DFT results

When V3Fe4 [I4/mmm] (-1% (001) biaxial strain) is calculated with PBEsol (remark: doubtful), the N(E) within ~0.2 eV of E_F is 0.615 states/eV per atom, the DOS spin polarization near E_F is 7.12 %, the largest local spin magnetic moment μ_spin is 1.998 μB, the total energy per atom referenced to zero strain is 2.632 meV/atom and the half-trace of the in-plane stress tensor (compression negative) is -3.714 GPa.
We ran WC on Sr4GaSi3 [Pmm2] and found that its N(E) within ~0.2 eV of E_F is 0.353 states/eV per atom.
We ran rMS-RPBEl on HgGe2SnSe4 [Cmmm] (at the lattice parameters of HgGe2SnS4) and found that its N(E) within ~0.2 eV of E_F is 0.285 states/eV per atom.
When Cu2Au6In [Immm] is calculated with SOGGA11 (remark: doubtful: it relaxed to a cell whose proportions differ from the given one's by over 8%), the N(E) within ~0.2 eV of E_F is 0.318 states/eV per atom.
When GaAl2BSb4 [Imm2] is calculated with MS2, the N(E) within ~0.2 eV of E_F is 0.397 states/eV per atom.
When LaNiO2 [P4/mmm] (uniaxial strain ∥ [001]: +1.6%) is calculated with HSE06, the N(E) within ~0.2 eV of E_F is 0.067 states/eV per atom, the DOS spin polarization near E_F is 72.06 %, the largest local spin magnetic moment μ_spin is 1.022 μB, the total energy per atom referenced to zero strain is 2.571 meV/atom and the uniaxial stress σ (positive in tension) is 3.789 GPa.
When CrPSe4 [C2/m] is calculated with r2SCAN+rVV10, the N(E) within ~0.2 eV of E_F is 0.251 states/eV per atom, the DOS spin polarization near E_F is 22.52 % and the largest local spin magnetic moment μ_spin is 2.889 μB.
When NbCo4Al3 [I4/mmm] (-2% (001) biaxial strain) is calculated with r²SCAN, the N(E) within ~0.2 eV of E_F is 0.734 states/eV per atom, the total energy per atom referenced to zero strain is 71.58 meV/atom and the half-trace of the in-plane stress tensor (compression negative) is 1.970 GPa.
When Y2Ru3Cu [R-3m] is calculated with SCAN, the N(E) within ~0.2 eV of E_F is 0.938 states/eV per atom.
When RuCo5 [P-62m] is calculated with r²SCAN, the N(E) within ~0.2 eV of E_F is 0.920 states/eV per atom, the DOS spin polarization near E_F is -49.54 %, the polycrystalline shear modulus in the Voigt-Reuss-Hill approximation is 70.56 GPa, the Young's modulus E in the Hill approximation is 190.9 GPa, the elastic tensor component C11 is 326.2 GPa and the elastic tensor component C12 is 234.2 GPa.
When LaY2RhPd2In3 [Amm2] is calculated with mBEEF, the N(E) within ~0.2 eV of E_F is 0.691 states/eV per atom.
When Ni3Mo2Al [P4/mmm] is calculated with PBEsol+SOC, the N(E) within ~0.2 eV of E_F is 0.830 states/eV per atom.